Within PBEsol, AgCuAl₂ intermetallic (No. 187) (-1.5% biaxial strain in the (0001) plane, other dimensions held) is found to have a lowest optical phonon at the zone centre (negative if imaginary) of 75.70 cm⁻¹.
Within PET-MAD-S 1.6 (machine-learned potential), HfTiN₂ (hafnium titanium nitride) (No. 59) (-3% biaxial strain in the (001) plane) is found to have a lowest optical phonon at the zone centre (negative if imaginary) of 115.0 cm⁻¹.
Within LDA, gamma-MoC (P-6m2) (-1% uniaxial strain along [0001]) is found to have a lowest optical phonon at the zone centre (negative if imaginary) of 580.3 cm⁻¹.
Within PET-OMAD-S (machine-learned potential), Sc₇InN₈ (scandium indium nitride) (No. 12) is found to have a lowest optical phonon at the zone centre (negative if imaginary) of 142.7 cm⁻¹.
WNbSi₄ (tungsten niobium silicide) (No. 12) was studied in PET-MAD-S 1.6 (machine-learned potential), where its lowest optical phonon at the zone centre (negative if imaginary) equals 179.6 cm⁻¹.
Within PBEsol, ZnHgS₂ (zinc mercury sulfide) (No. 115) (+1.5% uniaxial strain along [100], other dimensions held) is found to have a lowest optical phonon at the zone centre (negative if imaginary) of 43.22 cm⁻¹.
Within PBE, rock-salt SrTe (-0.8% biaxial strain in the (001) plane) is found to have a lowest optical phonon at the zone centre (negative if imaginary) of 109.8 cm⁻¹.
A sheet of MoSe2 was studied in TPSS, where its lowest optical phonon at the zone centre (negative if imaginary) equals 165.1 cm⁻¹.
Within PBE, CuAu-ordered InGaSb₂ (-1.2% uniaxial strain along [100]) is found to have a lowest optical phonon at the zone centre (negative if imaginary) of 41.21 cm⁻¹.
Within PET-OMat-S (machine-learned potential), MgCdPCl (No. 25) is found to have a lowest optical phonon at the zone centre (negative if imaginary) of 54.66 cm⁻¹.
Within GFN1-xTB (tight binding), TiMoS₄ (titanium molybdenum sulfide) (No. 187) (remark: doubtful: it relaxed to a cell whose proportions differ from the given one's by over 8%) is found to have a lowest optical phonon at the zone centre (negative if imaginary) of 16.44 cm⁻¹.
Nb3MoS7Se (P3m1) was studied in GFN1-xTB (tight binding) (remark: doubtful: it relaxed to a cell whose proportions differ from the given one's by over 8%), where its lowest optical phonon at the zone centre (negative if imaginary) equals -34.51 cm⁻¹.
Within PBE, YLuAl2O6 (P-3m1) is found to have a lowest optical phonon at the zone centre (negative if imaginary) of 92.96 cm⁻¹.
CsBiO₃ (cesium bismuth oxide) (No. 221) was studied in PBEsol, where its lowest optical phonon at the zone centre (negative if imaginary) equals 92.05 cm⁻¹.
CdZnSnO₄ (cadmium zinc tin oxide) (No. 51) was studied in SevenNet-l3i5 (machine-learned potential), where its lowest optical phonon at the zone centre (negative if imaginary) equals 47.74 cm⁻¹.
Within PBEsol, AgNi2In (F-43m) is found to have a lowest optical phonon at the zone centre (negative if imaginary) of 137.1 cm⁻¹.